Simulation summary

F⁻-induced Ga–N bond scission in the GaN model cluster GaF$_{2}$(H$_{2}$O)-NHGa(OH)$_{2}$(H$_{2}$O) in water (microsolvated by 3 extra waters, 1 mol/L etchant, metal binds the entering ligand first) was studied in B3LYP-D4/C-PCM (remark: this method missed its lab check; the metal has fewer neighbors than in many solids, so may react far more easily than its film; the metal may hold too few waters; ωB97M-V's barriers on metals are below measured ones; forms with a further bridge, which can be much lower, were left out), where its Gibbs energy rise at 25 °C (between the two points that set ωB97M-V's barrier) equals 59.7 kJ/mol.

Si–O scission in Si(OH)$_{3}$-OH by H$_{3}$PO$_{4}$(aq) (1 additional explicit water molecule(s), etchant 1 mol/L, associative pathway) was studied in B3LYP-D4/C-PCM (remark: this method missed its lab check), where its Gibbs energy rise at 25 °C (between the two points that set ωB97M-V's barrier) equals 53.8 kJ/mol.

Ge–Si bond cleavage in GeH(OH)$_{2}$-SiH$_{3}$ (a cluster model of SiGe) by aqueous F⁻ in the presence of NH$_{4}$⁺ (1 M pre-complexed etchant, +3 explicit H2O, associative route) was studied in B3LYP-D4/C-PCM (remark: this method missed its lab check; ωB97M-V's barriers for Ge and SiGe are far above those from measured etch rates), where its Gibbs energy rise at 25 °C (between the two points that set ωB97M-V's barrier) equals 155.2 kJ/mol.

Within B3LYP-D4/C-PCM, NH$_{2}$O⁻-induced Si–Si bond breaking in water at a SiF-Si vertex of the H-passivated Si10 cage mimicking Si(111) (associative pathway, 3 additional explicit waters, etchant concentration 1 mol/L) (remark: this method missed its lab check) is found to have a Gibbs energy rise at 25 °C (between the two points that set ωB97M-V's barrier) of 50.4 kJ/mol.

Within B3LYP-D4/C-PCM, the aqueous cleavage of the Sc-O bond of Sc(OH)F(H2O)-OSc(OH)2(H2O) (a cluster model of Sc2O3) by H2O2 (keeping its O-O bond) (3 further explicit waters, etchant at 1 mol/L, a path on which the metal first binds the new group) (remark: this method missed its lab check; the metal has fewer neighbors than in many solids, so may react far more easily than its film; the metal may hold too few waters; ωB97M-V's barriers on metals are below measured ones; forms with a further bridge, which can be much lower, were left out) is found to have a Gibbs energy rise at 25 °C (between the two points that set ωB97M-V's barrier) of 42.6 kJ/mol.

Within B3LYP-D4/C-PCM, the scission of the Si-N bond of Si(NH$_{2}$)$_{2}$(OH)-NH$_{2}$ (a Si3N4 model cluster) by H$_{2}$F$_{3}$⁻ in aqueous solution (associative pathway, 3 additional explicit waters, etchant concentration 1 mol/L) (remark: this method missed its lab check; ωB97M-V's Si-N barriers are far below those from measured etch rates) is found to have a Gibbs energy rise at 25 °C (between the two points that set ωB97M-V's barrier) of 23.3 kJ/mol.

Within B3LYP-D4/C-PCM, the aqueous oxidation of the Si-Si bond of Si(OH)2-Si on an edge of a ten-atom cage cut from silicon and capped with H, as on a (100) face (a cluster model of silicon) by H2O2 with HCl (3 further explicit waters, etchant at 1 mol/L, its parts already together, multistep oxidation) (remark: this method missed its lab check) is found to have a Gibbs energy rise at 25 °C (between the two points that set ωB97M-V's barrier) of 78.5 kJ/mol.

HF attack on a Ge(OH)$_{3}$-OSiH$_{3}$ cluster representing oxidized SiGe with Ge–O bond rupture in aqueous medium (1 additional explicit water molecule(s), etchant 1 mol/L, associative pathway) was studied in B3LYP-D4/C-PCM (remark: this method missed its lab check), where its Gibbs energy rise at 25 °C (between the two points that set ωB97M-V's barrier) equals 52.6 kJ/mol.

the aqueous cleavage of the Si-Sb bond of Si(OH)3-SbH2 (a cluster model of antimony-doped silicon) by HF (associative pathway, 3 additional explicit waters, etchant concentration 1 mol/L) was studied in B3LYP-D4/C-PCM (remark: this method missed its lab check), where its Gibbs energy rise at 25 °C (between the two points that set ωB97M-V's barrier) equals 62.7 kJ/mol.

the aqueous cleavage of the Hf-N bond of Hf(OH)3-NH2 (a cluster model of the oxidised surface of a nitride of Hf) by acid hydrolysis with H3O⁺ (3 further explicit waters, etchant at 1 mol/L, hydrolysis) was studied in B3LYP-D4/C-PCM (remark: this method missed its lab check; the metal has fewer neighbors than in many solids, so may react far more easily than its film; the metal may hold too few waters; ωB97M-V's barriers on metals are below measured ones), where its Gibbs energy rise at 25 °C (between the two points that set ωB97M-V's barrier) equals 59.2 kJ/mol.

the cleavage of the Si–Br bond in Si(SiH$_{3}$)$_{3}$–Br (a cluster model of halogen-etched silicon) by HF in aqueous solution (1 additional explicit water molecule(s), etchant 1 mol/L, associative pathway) was studied in B3LYP-D4/C-PCM (remark: this method missed its lab check), where its Gibbs energy rise at 25 °C (between the two points that set ωB97M-V's barrier) equals 48.7 kJ/mol.

the Si–H bond of Si(GeH$_{3}$)$_{3}$–H, a SiGe cluster model, cleaved by OH⁻ with N(CH$_{3}$)$_{4}$⁺ in water (1 M pre-complexed etchant, +3 explicit H2O, associative route) was studied in B3LYP-D4/C-PCM (remark: this method missed its lab check), where its Gibbs energy rise at 25 °C (between the two points that set ωB97M-V's barrier) equals 91.4 kJ/mol.